r²SCAN predicts that the (012) surface of orthorhombic calcium metagermanate perovskite has a VBM depth below vacuum of 6.8 eV.
r²SCAN predicts that Ba2ScReO6 (Fm-3m) has an enthalpy of formation of -3.0 eV/atom.
r2SCAN+rVV10 gives the (210) surface of OsInGa2 (Pmn21, orthorhombic) an electron work function of 4.4 eV.
r²SCAN predicts that BiPdTe (P213, cubic) has an enthalpy of formation of -0.3 eV/atom.